First-principles data

The reaction Si-O + CH3OH → Si-OCH3 + H-O of one molecule with one Si-O bond in amorphous SiO2 (at one 1.62 Å bond picked for a low product, with the attacked Si bonded to 4 O, and the leaving O to 2 Si at an angle of 143° to the bond) was studied in transition-state theory on r²SCAN+rVV10 (remark: not checked against measurements; a learned potential made the glass; no tunnelling or back reaction), where its lg A at 900 °C (prefactor A in s⁻¹, incl. ZPVE contribution) equals 13.1.
The reaction Si-O + NH3 → Si-NH2 + H-O of one molecule with one Si-O bond in amorphous organosilicate dielectric (SiCOH) containing one -CH3 group per silicon atom (simulated as Si22C22O33H66) (attack on Si bonded to 3 O and 1 C, cleaving one typical 1.63 Å bond to O that bridges 2 Si at 133°) was studied in transition-state theory on r²SCAN+rVV10 (remark: not checked against measurements; the glass is a bond-switching model; no tunnelling or back reaction), where its lg A at 25 °C (prefactor A in s⁻¹, incl. ZPVE contribution) equals 11.6, its lg k at 400 °C (rate constant k in s⁻¹, reactant molecule already beside the bond) equals -1.1, its log10 of the rate in s⁻¹, normalized per bond, at the equilibrium gas loading for 1 bar and 400 °C equals -7.0, its lg A at 400 °C (prefactor A in s⁻¹, incl. ZPVE contribution) equals 11.3, its lg k at 900 °C (rate constant k in s⁻¹, reactant molecule already beside the bond) equals 4.0 and its log10 of the rate in s⁻¹, normalized per bond, at the equilibrium gas loading for 1 bar and 900 °C equals -1.8.
The reaction Si-H + HF → Si-F + H2 of one molecule with one Si-H bond in hydrogenated a-SiCN containing 39 atom % H (Si36N22C28H54 supercell) (r(Si–H) = 1.5 Å, one bond selected for low E_TS, attacked Si CN = 1 (H) + 2 (N) + 1 (C), leaving H CN = 1 (Si)) was studied in transition-state theory on r²SCAN+rVV10 (remark: not checked against measurements; the glass is a bond-switching model; the highest of 2 saddles; no tunnelling or back reaction), where its lg A at 900 °C (prefactor A in s⁻¹, incl. ZPVE contribution) equals 14.4.
The reaction Si-OH + NH3 → Si-NH2 + H2O of one molecule with one Si-OH bond in amorphous SiO2 network averaging 1/6 OH group per Si atom (model stoichiometry Si36O75H6) (cleavage of one 1.61 Å bond chosen for a low-lying transition state, between an attacked Si bonded to 4 O and a leaving O bonded to 1 H and 1 Si with a bond angle of 131°) was studied in transition-state theory on r²SCAN+rVV10 (remark: not checked against measurements; the glass is a bond-switching model; other bonds change too; the highest of 2 saddles; no tunnelling or back reaction), where its lg A at 900 °C (prefactor A in s⁻¹, incl. ZPVE contribution) equals 11.0.
The reaction Si-O + H2O → Si-OH + H-O of one molecule with one Si-O bond in amorphous SiOₓ with x = 1.5 (modelled as Si44O66) (at one 1.6 Å bond picked as typical, with the attacked Si bonded to 4 O, and the leaving O to 2 Si at an angle of 156° to the bond) was studied in transition-state theory on r²SCAN+rVV10 (remark: not checked against measurements; the glass is a bond-switching model; the attacked bond doesn't fully break; a higher saddle may lie on the way; no tunnelling or back reaction), where its lg A at 900 °C (prefactor A in s⁻¹, incl. ZPVE contribution) equals 13.5.
The reaction Ge-O + HF → Ge-F + H-O of one molecule with one Ge-O bond in GeO2 with an amorphous structure (for one 1.73 Å Ge–O bond chosen for its low-energy transition state, attacked Ge coordinated by 4 O, leaving O by 2 Ge, Ge–O–Ge angle 130°) was studied in transition-state theory on r²SCAN+rVV10 (remark: not checked against measurements; a learned potential made the glass; other bonds change too; rough, as the saddle's unstable mode wasn't resolved; the attacked bond doesn't fully break; no tunnelling or back reaction), where its lg A at 25 °C (prefactor A in s⁻¹, incl. ZPVE contribution) equals 13.3, its lg k at 400 °C (rate constant k in s⁻¹, reactant molecule already beside the bond) equals 9.7, its log10 of the rate in s⁻¹, normalized per bond, at the equilibrium gas loading for 1 bar and 400 °C equals 7.1, its lg A at 400 °C (prefactor A in s⁻¹, incl. ZPVE contribution) equals 12.8, its lg k at 900 °C (rate constant k in s⁻¹, reactant molecule already beside the bond) equals 10.8 and its log10 of the rate in s⁻¹, normalized per bond, at the equilibrium gas loading for 1 bar and 900 °C equals 6.3.
Within transition-state theory on r²SCAN+rVV10, the reaction B-N + H2O → B-OH + H-N of one molecule with one B-N bond in amorphous SiBCN with 8% H (modelled as Si28B24N54C8H10) (at one 1.46 Å bond picked for a low transition state, with the attacked B bonded to 2 N and 1 C, and the leaving N to 1 B and 2 Si at angles of 109° and 114° to the bond) (remark: not checked against measurements; the glass is a bond-switching model; the attacked bond doesn't fully break; no tunnelling or back reaction) is found to have a lg A at 25 °C (prefactor A in s⁻¹, incl. ZPVE contribution) of 13.1, a lg A at 400 °C (prefactor A in s⁻¹, incl. ZPVE contribution) of 12.1 and a lg A at 900 °C (prefactor A in s⁻¹, incl. ZPVE contribution) of 11.8.
The reaction Si-Si + HF → Si-F + H-Si of one molecule with one Si-Si bond in hydrogenated amorphous silicon carbide (SiC:H) with 42% H (modelled as Si40C44H60) (at one 2.48 Å bond picked as typical, with the attacked Si bonded to 3 C and 1 Si, and the leaving Si to 3 C and 1 Si at angles of 99°, 107° and 110° to the bond) was studied in transition-state theory on r²SCAN+rVV10 (remark: not checked against measurements; the glass is a bond-switching model; other bonds change too; the highest of 2 saddles; no tunnelling or back reaction), where its lg A at 25 °C (prefactor A in s⁻¹, incl. ZPVE contribution) equals 13.4, its lg k at 400 °C (rate constant k in s⁻¹, reactant molecule already beside the bond) equals -3.8, its log10 of the rate in s⁻¹, normalized per bond, at the equilibrium gas loading for 1 bar and 400 °C equals -7.8, its lg A at 400 °C (prefactor A in s⁻¹, incl. ZPVE contribution) equals 12.6, its lg k at 900 °C (rate constant k in s⁻¹, reactant molecule already beside the bond) equals 2.9 and its log10 of the rate in s⁻¹, normalized per bond, at the equilibrium gas loading for 1 bar and 900 °C equals -2.2.